Relaxed structures from a DFT study of Nb on Si's site at the C core of the basal 30° Shockley partial in SiC (P63mc)

They can include metastable forms and reference structures, such as a clean host or a free molecule. Learned potentials proposed many of the starting structures, and made any amorphous part.

The defect in the dipole's cell (C448NbSi447, charge +1), relaxed in r2SCAN:
896
Lattice="19.1785 -20.1684 -0.681 18.2296 20.1684 0.7312 0 0 12.3107" pbc="T T T"
Si 17.152 0.309 0.036
Si 20.82 -2.199 0.136
C 15.399 -0.333 0.092
Si 11.862 0.251 0.054
C 17.266 -17.957 0.189
Si 20.824 -17.332 0.19
C 20.882 -15.441 0.246
C 20.897 -5.353 0.244
Si 19.106 -4.729 0.231
C 19.053 -2.834 0.162
C 24.432 -2.799 0.187
Si 15.496 -2.224 0.196
Si 26.209 -2.136 0.198
C 15.55 -15.434 0.284
Si 19.107 -14.808 0.258
C 19.138 -12.913 0.29
C 24.497 -12.924 0.312
Si 15.583 -12.288 0.325
Si 20.921 -12.287 0.29
C 15.592 -10.404 0.325
C 20.931 -10.397 0.303
Si 17.368 -9.772 0.302
Si 22.711 -9.76 0.323
C 17.362 -7.879 0.285
C 22.705 -7.86 0.318
Si 15.583 -7.263 0.3
Si 20.918 -7.243 0.285
C 15.563 -5.377 0.273
Si 13.784 -4.761 0.311
Si 24.473 -4.694 0.28
C 13.744 -2.867 0.275
Si 10.246 -2.33 0.329
C 13.804 -12.903 0.364
Si 26.281 -12.296 0.355
C 10.257 -10.391 0.427
C 26.285 -10.398 0.384
Si 12.036 -9.776 0.375
C 12.033 -7.893 0.356
Si 10.252 -7.289 0.416
Si 26.283 -7.208 0.393
C 10.248 -5.415 0.418
C 26.28 -5.298 0.36
Si 28.068 -9.762 0.453
C 28.066 -7.853 0.479
Si 8.477 -4.793 0.489
Si 29.894 -4.697 0.544
C 8.481 -2.911 0.523
Si 8.629 0.196 0.532
C 31.672 -5.349 0.597
C 29.939 -2.8 0.604
Si 4.991 -2.228 0.641
C 3.215 -2.846 0.66
Si 31.752 -2.19 0.689
C 5.067 -0.331 0.735
C 31.879 -0.296 0.835
Si 3.315 0.31 0.767
Si 35.417 0.321 0.834
Si 30.141 0.345 0.91
C 8.737 2.048 0.859
C 3.415 2.202 0.864
Si 6.989 2.784 0.902
C 30.201 2.243 1.025
Si 33.736 2.846 0.96
C 7.081 4.683 0.992
Si 5.288 5.344 0.959
Si 28.48 2.972 1.143
Si 10.71 5.327 1.107
Si 32.015 5.375 1.069
C 10.692 7.226 1.122
C 28.49 4.828 1.164
Si 26.71 5.421 1.242
C 26.708 7.298 1.232
Si 12.48 7.863 1.211
Si 28.487 7.904 1.173
C 12.465 9.758 1.22
Si 24.926 10.397 1.227
C 24.928 12.28 1.221
Si 12.472 12.926 1.249
C 24.999 2.253 1.317
C 12.5 4.686 1.271
C 23.183 4.753 1.325
Si 16.084 5.352 1.335
Si 21.407 5.373 1.346
C 16.054 7.247 1.289
C 21.385 7.265 1.312
Si 17.831 7.878 1.308
Si 23.155 7.896 1.286
C 17.818 9.766 1.294
C 23.149 9.776 1.266
Si 14.251 10.394 1.265
Si 19.598 10.399 1.293
C 14.253 12.293 1.283
C 19.602 12.292 1.298
Si 17.827 12.916 1.308
Si 23.157 12.905 1.267
C 17.851 14.805 1.337
C 23.171 14.789 1.296
Si 16.079 15.439 1.337
Si 21.406 15.428 1.333
Si 25.075 0.353 1.439
C 14.364 2.186 1.429
C 19.711 2.215 1.432
Si 12.572 2.791 1.353
Si 17.927 2.837 1.433
Si 23.226 2.865 1.375
C 17.869 4.726 1.364
C 16.13 17.334 1.398
Si 17.918 17.963 1.413
C 23.344 -0.297 1.529
Si 19.812 0.32 1.539
C 17.999 19.859 1.49
C 18.062 -0.322 1.58
Si 14.464 0.29 1.606
C 19.926 -17.959 1.716
Si 18.16 -17.328 1.736
C 16.396 -2.847 1.735
C 21.73 -2.822 1.698
Si 18.154 -2.212 1.689
Si 23.502 -2.181 1.692
C 12.67 -0.363 1.697
C 18.212 -15.439 1.792
Si 16.443 -14.805 1.823
Si 21.783 -14.812 1.795
C 21.815 -12.915 1.827
Si 18.249 -12.289 1.834
Si 23.6 -12.289 1.849
C 18.259 -10.401 1.84
Si 20.037 -9.767 1.838
C 14.695 -7.881 1.848
C 20.03 -7.871 1.826
Si 18.248 -7.253 1.818
C 18.226 -5.365 1.782
C 23.581 -5.333 1.821
Si 16.443 -4.742 1.794
Si 21.782 -4.717 1.777
C 27.206 -2.72 1.817
Si 12.833 -2.248 1.806
C 16.469 -12.912 1.854
Si 12.923 -12.275 1.914
C 12.927 -10.398 1.906
C 23.608 -10.394 1.869
Si 14.702 -9.772 1.867
Si 25.39 -9.754 1.914
C 25.387 -7.846 1.921
Si 12.914 -7.27 1.883
Si 23.596 -7.228 1.862
C 12.895 -5.381 1.867
Si 11.114 -4.765 1.941
Si 27.19 -4.652 1.905
C 11.067 -2.835 1.944
Si 9.364 -9.776 1.974
C 9.362 -7.899 1.961
Si 7.588 -7.28 2.02
Si 28.965 -7.22 2.035
C 7.596 -5.402 2.041
C 28.975 -5.316 2.052
Si 5.834 -4.756 2.1
Si 7.658 -2.276 2.105
Si 29.051 -2.158 2.144
Si 32.58 -4.72 2.16
C 5.87 -2.86 2.155
C 32.63 -2.824 2.227
Si 2.342 -2.211 2.21
C 7.816 -0.379 2.17
Si 34.429 -2.2 2.264
C 2.415 -0.314 2.286
Si 0.66 0.318 2.311
Si 6.01 0.279 2.263
Si 27.635 0.551 2.348
C 34.518 -0.305 2.363
Si 32.76 0.33 2.4
C 6.109 2.172 2.431
Si 4.323 2.821 2.421
C 29.274 -0.293 2.454
C 32.843 2.22 2.494
Nb 9.831 2.716 2.524
C 4.388 4.714 2.484
Si 31.091 2.862 2.566
C 31.124 4.751 2.614
Si 7.962 5.343 2.559
C 7.997 7.24 2.584
C 27.62 2.37 2.706
C 9.784 4.762 2.654
Si 29.369 5.419 2.695
C 29.376 7.296 2.704
Si 9.791 7.858 2.658
C 9.786 9.758 2.682
Si 11.57 10.398 2.749
Si 25.853 2.918 2.827
C 25.828 4.792 2.799
Si 13.407 5.337 2.813
Si 24.056 5.397 2.847
C 13.377 7.235 2.767
C 24.043 7.282 2.822
Si 15.16 7.87 2.816
Si 20.496 7.885 2.849
Si 25.818 7.903 2.778
C 15.145 9.761 2.81
C 20.486 9.77 2.831
C 25.815 9.777 2.758
Si 16.928 10.396 2.831
Si 22.262 10.401 2.809
C 11.569 12.303 2.774
C 16.931 12.292 2.842
C 22.266 12.29 2.809
Si 15.153 12.918 2.831
Si 20.494 12.914 2.838
C 22.359 2.23 2.933
C 15.196 4.713 2.877
C 20.529 4.736 2.898
Si 18.75 5.362 2.896
C 18.722 7.255 2.854
C 15.177 14.809 2.861
C 20.514 14.801 2.867
Si 18.746 15.435 2.885
C 18.792 17.33 2.942
C 26.055 -0.246 2.992
Si 22.449 0.335 3.05
C 11.756 2.095 2.954
C 17.048 2.205 2.983
Si 15.259 2.825 2.964
Si 20.582 2.848 2.957
C 15.409 -0.336 3.139
C 20.701 -0.311 3.097
Si 17.158 0.308 3.095
C 19.051 -2.834 3.243
Si 20.817 -2.199 3.217
C 17.266 -17.956 3.266
Si 20.826 -17.332 3.267
C 20.883 -15.442 3.324
Si 19.108 -14.808 3.335
C 15.564 -5.377 3.348
C 20.896 -5.353 3.323
Si 19.105 -4.729 3.31
C 13.745 -2.871 3.334
C 24.448 -2.786 3.264
Si 15.496 -2.227 3.262
Si 26.236 -2.116 3.282
Si 11.84 0.215 3.318
C 15.551 -15.434 3.361
C 13.805 -12.903 3.441
C 19.139 -12.913 3.368
C 24.495 -12.92 3.391
Si 15.583 -12.288 3.401
Si 20.921 -12.288 3.368
Si 26.281 -12.296 3.441
C 15.592 -10.404 3.4
C 20.931 -10.397 3.38
Si 17.368 -9.772 3.379
Si 22.711 -9.761 3.402
C 12.033 -7.893 3.433
C 17.362 -7.879 3.362
C 22.705 -7.861 3.396
Si 15.583 -7.263 3.377
Si 20.917 -7.243 3.363
C 26.282 -5.298 3.436
Si 13.785 -4.764 3.385
Si 24.479 -4.688 3.357
C 10.256 -10.389 3.505
C 26.286 -10.398 3.464
Si 12.036 -9.776 3.452
Si 28.069 -9.762 3.531
Si 10.253 -7.29 3.484
Si 26.284 -7.208 3.47
C 10.248 -5.417 3.49
C 28.066 -7.853 3.556
Si 8.476 -4.796 3.58
Si 29.892 -4.698 3.627
C 8.475 -2.917 3.637
Si 10.234 -2.326 3.591
C 31.671 -5.349 3.675
C 3.216 -2.845 3.732
C 29.935 -2.802 3.694
Si 4.993 -2.227 3.711
Si 31.746 -2.186 3.774
C 5.077 -0.329 3.781
Si 8.587 0.219 3.812
Si 3.32 0.31 3.826
C 31.859 -0.293 3.932
Si 35.419 0.321 3.912
C 3.419 2.201 3.942
Si 30.101 0.353 4.005
Si 6.991 2.817 4.009
Si 33.736 2.847 4.037
Si 5.283 5.351 4.042
C 8.784 2.135 4.114
C 30.204 2.241 4.109
C 7.074 4.701 4.074
Si 32.016 5.375 4.146
C 10.229 -0.503 4.155
Si 28.474 2.928 4.229
C 28.486 4.804 4.245
Si 10.725 5.335 4.235
C 10.699 7.233 4.213
C 12.516 4.691 4.346
Si 26.712 5.415 4.32
C 26.709 7.295 4.31
Si 12.483 7.867 4.292
Si 28.487 7.906 4.251
C 12.468 9.76 4.298
C 23.149 9.776 4.343
Si 14.252 10.396 4.343
Si 24.926 10.398 4.304
C 24.928 12.281 4.297
Si 12.472 12.926 4.327
Si 23.157 12.906 4.343
C 24.999 2.262 4.392
Si 23.227 2.866 4.45
C 17.868 4.725 4.443
C 23.183 4.754 4.402
Si 16.084 5.351 4.416
Si 21.407 5.374 4.424
C 16.054 7.246 4.368
C 21.384 7.265 4.39
Si 17.831 7.878 4.386
Si 23.155 7.896 4.363
C 17.818 9.766 4.372
Si 19.598 10.399 4.371
C 14.253 12.294 4.361
C 19.602 12.292 4.376
Si 17.827 12.916 4.386
C 17.851 14.805 4.415
C 23.172 14.791 4.369
Si 16.079 15.439 4.415
Si 21.407 15.429 4.408
Si 25.114 0.37 4.5
C 14.398 2.19 4.523
C 19.709 2.215 4.512
Si 12.604 2.799 4.476
Si 17.926 2.835 4.514
C 16.13 17.334 4.475
Si 17.918 17.963 4.491
C 23.364 -0.288 4.59
Si 19.802 0.319 4.619
C 18 19.859 4.569
C 18.045 -0.32 4.662
Si 14.557 0.291 4.678
C 19.928 -17.961 4.793
Si 18.161 -17.329 4.814
C 16.385 -2.843 4.815
C 21.735 -2.819 4.773
Si 18.147 -2.21 4.768
Si 23.507 -2.173 4.764
C 12.867 -0.381 4.772
C 18.213 -15.44 4.869
Si 16.442 -14.805 4.901
Si 21.781 -14.809 4.874
C 16.469 -12.912 4.932
C 21.814 -12.913 4.906
Si 18.249 -12.289 4.912
Si 23.6 -12.289 4.93
C 18.258 -10.401 4.917
C 23.608 -10.394 4.948
Si 14.707 -9.778 4.945
Si 20.036 -9.767 4.916
C 14.706 -7.894 4.925
C 20.029 -7.871 4.903
Si 18.246 -7.253 4.895
Si 23.596 -7.228 4.938
C 12.928 -5.42 4.945
C 18.223 -5.364 4.86
C 23.582 -5.333 4.895
Si 16.438 -4.74 4.873
Si 21.784 -4.715 4.854
C 27.197 -2.73 4.898
Si 12.883 -2.276 4.888
Si 12.923 -12.275 4.991
C 12.928 -10.396 4.984
Si 25.391 -9.754 4.994
C 9.364 -7.891 5.039
C 25.387 -7.845 4.999
Si 12.93 -7.289 4.961
Si 11.155 -4.842 5.016
Si 27.188 -4.656 4.983
C 11.17 -3.009 5.017
Si 9.365 -9.772 5.052
Si 7.587 -7.281 5.098
Si 28.964 -7.222 5.114
C 7.589 -5.406 5.12
C 28.972 -5.32 5.131
Si 5.826 -4.76 5.178
Si 32.582 -4.722 5.237
C 5.841 -2.871 5.235
Si 7.599 -2.262 5.189
Si 29.021 -2.146 5.223
C 32.635 -2.827 5.302
Si 2.349 -2.211 5.288
Si 34.431 -2.2 5.341
C 7.613 -0.357 5.279
C 2.434 -0.314 5.362
C 34.525 -0.306 5.437
Si 0.668 0.317 5.388
Si 5.92 0.299 5.355
C 29.161 -0.262 5.515
Si 32.771 0.332 5.469
C 6.092 2.188 5.515
Si 4.318 2.833 5.503
C 32.846 2.221 5.571
Si 31.094 2.864 5.64
C 4.382 4.721 5.563
Si 8 5.319 5.639
Si 9.839 2.763 5.716
C 9.803 4.664 5.711
C 31.125 4.752 5.691
C 8.009 7.226 5.662
Si 9.793 7.863 5.74
C 27.591 2.373 5.779
Si 29.371 5.421 5.764
C 13.378 7.234 5.848
C 29.377 7.297 5.778
C 9.786 9.762 5.761
C 25.816 9.779 5.835
Si 11.57 10.399 5.827
C 10.248 -0.512 5.894
Si 25.838 2.929 5.901
C 25.822 4.798 5.879
Si 13.408 5.335 5.898
Si 24.052 5.401 5.925
C 18.723 7.256 5.932
C 24.042 7.285 5.9
Si 15.16 7.87 5.896
Si 20.496 7.885 5.927
Si 25.818 7.904 5.854
C 15.145 9.761 5.888
C 20.486 9.771 5.908
Si 16.927 10.396 5.909
Si 22.263 10.402 5.887
C 11.569 12.303 5.852
C 16.931 12.292 5.92
C 22.267 12.291 5.887
Si 15.153 12.917 5.909
Si 20.495 12.914 5.915
C 15.178 14.808 5.939
C 20.516 14.802 5.944
C 25.948 -0.284 6.048
C 11.658 2.153 5.972
C 22.363 2.23 6.011
Si 20.584 2.847 6.035
C 15.198 4.715 5.961
C 20.531 4.736 5.975
Si 18.751 5.362 5.974
Si 18.747 15.436 5.963
C 18.795 17.331 6.019
Si 22.46 0.336 6.117
Si 27.59 0.555 6.142
C 17.051 2.206 6.071
Si 15.263 2.826 6.053
C 20.71 -0.311 6.171
Si 11.877 0.257 6.214
Si 17.157 0.31 6.197
C 17.265 -17.957 6.344
Si 20.826 -17.332 6.346
C 19.053 -2.834 6.318
C 24.432 -2.799 6.343
Si 20.82 -2.199 6.292
C 15.405 -0.332 6.255
C 15.55 -15.434 6.44
C 20.883 -15.442 6.402
Si 19.108 -14.808 6.414
C 19.139 -12.913 6.445
Si 20.921 -12.288 6.446
C 17.362 -7.879 6.441
Si 20.918 -7.243 6.44
C 15.564 -5.377 6.429
C 20.897 -5.353 6.399
Si 19.106 -4.729 6.387
Si 24.473 -4.694 6.435
C 13.747 -2.868 6.437
Si 15.498 -2.223 6.355
Si 26.208 -2.136 6.354
C 13.804 -12.903 6.519
C 24.5 -12.926 6.468
Si 15.583 -12.288 6.48
C 15.592 -10.404 6.48
C 20.931 -10.397 6.458
C 26.287 -10.401 6.541
Si 12.036 -9.776 6.531
Si 17.368 -9.772 6.458
Si 22.711 -9.76 6.479
C 12.033 -7.893 6.512
C 22.705 -7.86 6.474
Si 15.583 -7.263 6.455
Si 26.283 -7.208 6.549
C 26.28 -5.298 6.515
Si 13.785 -4.762 6.469
Si 10.251 -2.322 6.488
C 10.257 -10.391 6.582
Si 28.069 -9.762 6.61
C 28.065 -7.853 6.634
Si 10.253 -7.289 6.571
C 10.249 -5.414 6.574
Si 8.478 -4.789 6.646
Si 29.894 -4.697 6.7
C 8.486 -2.907 6.681
Si 8.669 0.246 6.732
C 31.672 -5.349 6.752
C 3.216 -2.845 6.815
C 29.939 -2.8 6.759
Si 4.993 -2.225 6.798
Si 31.752 -2.19 6.844
C 5.07 -0.329 6.89
Si 3.317 0.31 6.923
C 31.878 -0.296 6.991
Si 35.416 0.321 6.989
C 3.419 2.201 7.021
Si 30.141 0.345 7.065
C 8.85 2.116 7.131
Si 7.046 2.791 7.083
Si 33.735 2.846 7.115
C 7.089 4.686 7.147
Si 5.297 5.341 7.117
C 30.201 2.243 7.18
Si 32.015 5.375 7.224
Si 7.108 7.865 7.197
Si 28.48 2.972 7.298
C 28.49 4.828 7.319
Si 10.706 5.309 7.292
C 10.692 7.217 7.285
Si 28.487 7.904 7.328
C 12.502 4.687 7.426
Si 26.71 5.421 7.397
C 16.055 7.248 7.446
C 26.708 7.298 7.388
Si 12.476 7.86 7.369
Si 23.155 7.896 7.441
C 12.465 9.757 7.375
C 23.149 9.776 7.421
Si 14.25 10.394 7.42
Si 19.598 10.399 7.449
Si 24.926 10.398 7.382
C 14.253 12.293 7.438
C 24.927 12.28 7.376
Si 12.472 12.926 7.405
Si 23.157 12.906 7.422
C 25 2.253 7.473
Si 12.541 2.79 7.53
Si 23.226 2.865 7.53
C 17.87 4.727 7.522
C 23.184 4.753 7.48
Si 16.086 5.354 7.494
Si 21.407 5.373 7.502
C 21.385 7.265 7.468
Si 17.832 7.878 7.465
C 17.819 9.766 7.45
C 19.602 12.292 7.454
Si 17.827 12.916 7.463
C 17.851 14.805 7.493
C 23.172 14.791 7.451
Si 16.079 15.439 7.493
Si 21.407 15.429 7.488
Si 25.075 0.353 7.595
C 14.35 2.19 7.591
C 19.713 2.216 7.591
Si 17.929 2.838 7.594
C 16.129 17.334 7.553
Si 17.918 17.963 7.568
C 17.998 19.859 7.645
C 18.064 -0.322 7.739
C 23.344 -0.297 7.685
Si 19.813 0.32 7.696
Si 18.155 -2.211 7.846
Si 23.502 -2.18 7.847
Si 14.461 0.296 7.766
C 19.924 -17.96 7.869
Si 18.159 -17.328 7.89
C 18.212 -15.439 7.947
Si 21.786 -14.814 7.95
C 18.227 -5.365 7.938
Si 21.782 -4.717 7.933
C 16.397 -2.847 7.893
C 21.731 -2.822 7.853
C 12.667 -0.354 7.857
Si 16.442 -14.805 7.978
C 16.469 -12.912 8.009
C 21.817 -12.916 7.982
Si 18.249 -12.289 7.989
Si 23.602 -12.291 8.005
C 18.259 -10.401 7.995
C 23.608 -10.395 8.024
Si 14.702 -9.772 8.022
Si 20.037 -9.767 7.994
C 14.695 -7.881 8.003
C 20.03 -7.871 7.981
Si 12.913 -7.27 8.039
Si 18.248 -7.253 7.973
Si 23.596 -7.228 8.017
C 12.895 -5.381 8.023
C 23.582 -5.334 7.976
Si 16.444 -4.741 7.951
C 27.206 -2.72 7.973
Si 12.832 -2.24 7.965
Si 12.923 -12.276 8.069
C 12.927 -10.398 8.061
Si 9.364 -9.776 8.129
Si 25.391 -9.757 8.07
C 9.361 -7.899 8.115
C 25.387 -7.847 8.077
Si 11.114 -4.763 8.096
Si 27.19 -4.652 8.06
C 11.068 -2.834 8.101
Si 7.588 -7.28 8.174
Si 28.965 -7.22 8.191
C 7.596 -5.403 8.194
C 28.975 -5.316 8.207
Si 5.836 -4.754 8.255
Si 32.58 -4.72 8.315
C 5.873 -2.858 8.31
Si 7.662 -2.265 8.261
Si 29.051 -2.158 8.3
C 7.823 -0.369 8.329
C 32.63 -2.824 8.382
Si 2.341 -2.211 8.364
Si 34.429 -2.2 8.42
C 2.413 -0.315 8.438
Si 6.017 0.283 8.418
C 34.518 -0.305 8.518
Si 0.659 0.318 8.465
Si 27.635 0.551 8.504
C 29.274 -0.292 8.61
Si 32.759 0.33 8.556
C 6.12 2.173 8.584
C 32.843 2.22 8.65
Si 4.334 2.82 8.575
C 4.391 4.713 8.639
Si 31.09 2.862 8.721
Si 7.998 5.313 8.714
C 8.007 7.223 8.74
Si 9.785 2.73 8.765
C 9.791 4.647 8.784
C 31.124 4.751 8.77
Si 29.369 5.419 8.85
Si 9.791 7.856 8.812
C 9.786 9.758 8.838
C 27.62 2.37 8.861
C 13.377 7.233 8.923
C 29.376 7.296 8.859
Si 25.818 7.903 8.933
C 25.815 9.777 8.913
Si 11.569 10.397 8.904
C 11.569 12.302 8.929
Si 25.853 2.918 8.982
C 15.194 4.714 9.033
C 25.828 4.792 8.955
Si 13.402 5.333 8.966
Si 24.056 5.397 9.003
C 18.723 7.256 9.01
C 24.043 7.282 8.978
Si 15.158 7.87 8.972
Si 20.496 7.885 9.004
C 15.144 9.761 8.966
C 20.486 9.771 8.986
Si 16.927 10.396 8.986
Si 22.262 10.401 8.964
C 16.931 12.292 8.998
C 22.266 12.29 8.964
Si 15.152 12.917 8.987
Si 20.494 12.914 8.993
C 15.177 14.808 9.017
C 20.514 14.801 9.021
Si 18.746 15.435 9.04
C 26.055 -0.246 9.147
C 11.608 2.136 9.064
C 17.041 2.206 9.14
C 22.36 2.23 9.089
Si 15.246 2.825 9.118
Si 20.583 2.848 9.113
C 20.53 4.736 9.054
Si 18.751 5.363 9.052
C 18.791 17.329 9.096
Si 22.449 0.335 9.205
C 15.406 -0.335 9.296
C 20.703 -0.312 9.253
Si 17.155 0.309 9.252
C 17.266 -17.956 9.421
Si 20.824 -17.332 9.418
C 19.052 -2.834 9.399
C 24.449 -2.786 9.419
Si 15.495 -2.225 9.418
Si 20.818 -2.199 9.372
Si 26.237 -2.116 9.437
C 15.55 -15.434 9.517
C 20.883 -15.442 9.478
Si 19.108 -14.808 9.49
C 19.138 -12.913 9.523
C 24.497 -12.923 9.546
Si 20.921 -12.288 9.523
C 20.93 -10.398 9.535
Si 17.368 -9.772 9.535
C 17.362 -7.879 9.517
Si 15.583 -7.263 9.532
Si 20.917 -7.243 9.519
C 15.564 -5.377 9.503
C 20.896 -5.353 9.479
Si 13.785 -4.762 9.54
Si 19.106 -4.73 9.466
Si 24.479 -4.688 9.512
C 13.744 -2.868 9.49
Si 11.794 0.249 9.455
C 13.805 -12.903 9.597
Si 15.583 -12.288 9.556
C 15.592 -10.404 9.555
C 26.286 -10.402 9.618
Si 12.036 -9.776 9.607
Si 22.711 -9.761 9.556
C 12.033 -7.894 9.589
C 22.705 -7.862 9.552
Si 10.253 -7.291 9.639
Si 26.284 -7.208 9.625
C 10.248 -5.419 9.644
C 26.282 -5.298 9.591
C 10.256 -10.389 9.66
Si 28.068 -9.762 9.685
C 28.066 -7.853 9.711
Si 8.475 -4.798 9.733
Si 10.229 -2.325 9.746
C 31.671 -5.349 9.831
Si 29.893 -4.698 9.782
C 8.474 -2.924 9.788
C 29.935 -2.802 9.849
C 3.215 -2.846 9.885
Si 4.991 -2.227 9.864
Si 31.746 -2.186 9.929
C 5.07 -0.33 9.93
Si 8.588 0.249 9.971
Si 3.317 0.31 9.978
C 31.859 -0.293 10.087
Si 35.418 0.321 10.067
C 3.414 2.201 10.089
Si 30.101 0.353 10.16
C 8.801 2.132 10.208
Si 7.021 2.802 10.161
Si 33.736 2.847 10.192
C 7.078 4.694 10.227
Si 5.292 5.346 10.194
C 10.215 -0.511 10.306
C 30.204 2.241 10.264
Si 32.016 5.375 10.302
Si 7.106 7.865 10.272
Si 28.474 2.928 10.385
C 28.486 4.803 10.401
Si 10.7 5.301 10.354
C 10.689 7.212 10.36
Si 12.474 7.857 10.444
Si 28.487 7.906 10.406
C 25 2.262 10.547
C 12.502 4.689 10.497
Si 26.712 5.415 10.475
C 16.054 7.246 10.523
C 21.385 7.265 10.545
C 26.709 7.295 10.465
Si 17.831 7.878 10.542
Si 23.155 7.897 10.518
C 12.464 9.755 10.453
C 17.818 9.766 10.528
C 23.149 9.776 10.498
Si 14.25 10.393 10.498
Si 19.597 10.399 10.526
Si 24.926 10.398 10.459
C 14.252 12.292 10.516
C 19.602 12.292 10.532
C 24.928 12.281 10.452
Si 12.472 12.926 10.483
Si 17.827 12.915 10.541
Si 23.157 12.906 10.497
C 23.171 14.79 10.523
Si 12.539 2.798 10.593
Si 23.227 2.866 10.605
C 17.867 4.725 10.599
C 23.183 4.754 10.557
Si 16.083 5.351 10.569
Si 21.408 5.374 10.579
C 17.851 14.805 10.571
Si 16.079 15.439 10.571
Si 21.406 15.429 10.563
C 16.13 17.334 10.631
Si 17.918 17.963 10.646
C 23.365 -0.288 10.745
Si 25.115 0.37 10.655
C 14.355 2.191 10.663
C 19.708 2.215 10.667
Si 17.924 2.836 10.667
C 17.999 19.859 10.724
C 18.045 -0.321 10.816
Si 14.539 0.294 10.827
Si 19.802 0.319 10.774
C 19.928 -17.96 10.947
C 21.735 -2.819 10.928
Si 18.147 -2.211 10.923
Si 23.507 -2.173 10.919
C 12.845 -0.367 10.914
Si 18.161 -17.329 10.968
C 18.212 -15.439 11.024
Si 21.78 -14.808 11.027
C 18.223 -5.364 11.016
Si 16.438 -4.74 11.028
Si 21.785 -4.716 11.009
C 16.385 -2.844 10.969
Si 12.875 -2.267 11.038
Si 16.442 -14.805 11.056
C 16.469 -12.912 11.087
C 21.814 -12.912 11.06
Si 12.923 -12.275 11.146
Si 18.248 -12.289 11.067
Si 23.6 -12.29 11.082
C 12.928 -10.397 11.139
C 18.258 -10.401 11.073
C 23.608 -10.395 11.102
Si 14.707 -9.778 11.1
Si 20.036 -9.767 11.071
Si 25.39 -9.754 11.146
C 14.706 -7.894 11.08
C 20.029 -7.871 11.059
Si 12.93 -7.29 11.116
Si 18.246 -7.253 11.051
Si 23.596 -7.228 11.093
C 12.928 -5.421 11.1
C 23.583 -5.334 11.05
Si 27.188 -4.656 11.138
C 27.197 -2.73 11.054
Si 9.365 -9.773 11.208
C 9.364 -7.892 11.194
C 25.387 -7.845 11.153
Si 11.154 -4.843 11.17
C 11.167 -3.012 11.17
Si 7.587 -7.282 11.253
Si 28.964 -7.222 11.268
C 7.587 -5.408 11.275
C 28.972 -5.32 11.286
Si 5.823 -4.764 11.333
Si 7.591 -2.272 11.334
Si 32.582 -4.722 11.392
C 5.835 -2.877 11.388
Si 2.349 -2.211 11.442
Si 29.021 -2.146 11.379
C 7.592 -0.383 11.409
C 32.635 -2.827 11.458
Si 34.431 -2.2 11.496
C 2.433 -0.314 11.516
Si 0.668 0.317 11.543
Si 5.91 0.293 11.502
C 34.525 -0.306 11.593
Si 32.771 0.332 11.625
Si 4.308 2.832 11.648
C 29.161 -0.262 11.671
C 6.069 2.184 11.651
C 32.847 2.221 11.727
C 4.38 4.721 11.715
Si 9.779 2.73 11.794
Si 31.095 2.864 11.795
C 31.126 4.752 11.846
Si 7.993 5.315 11.788
C 8.006 7.224 11.819
C 27.591 2.373 11.934
C 9.79 4.646 11.862
Si 29.371 5.421 11.919
C 29.377 7.297 11.933
Si 9.789 7.859 11.883
C 9.785 9.759 11.914
C 10.234 -0.524 12.042
C 25.822 4.798 12.034
Si 13.402 5.331 12.041
C 13.376 7.231 12.001
Si 15.158 7.869 12.049
Si 25.818 7.904 12.01
C 15.144 9.76 12.043
C 25.816 9.779 11.991
Si 11.569 10.397 11.981
Si 22.263 10.402 12.042
C 11.568 12.302 12.007
C 22.267 12.291 12.042
C 11.623 2.149 12.14
Si 25.838 2.929 12.057
C 15.193 4.713 12.112
C 20.531 4.736 12.13
Si 18.751 5.362 12.128
Si 24.053 5.401 12.08
C 18.723 7.256 12.087
C 24.042 7.285 12.055
Si 20.496 7.885 12.082
C 20.486 9.771 12.064
Si 16.927 10.396 12.064
C 16.931 12.291 12.075
Si 15.153 12.917 12.064
Si 20.495 12.914 12.07
C 15.178 14.808 12.094
C 20.516 14.802 12.099
Si 18.747 15.436 12.118
C 25.948 -0.284 12.204
C 17.043 2.205 12.218
C 22.363 2.23 12.166
Si 15.252 2.824 12.189
Si 20.584 2.847 12.189
C 18.795 17.331 12.175
C 20.71 -0.311 12.325
Si 22.46 0.336 12.272
Si 27.59 0.555 12.298
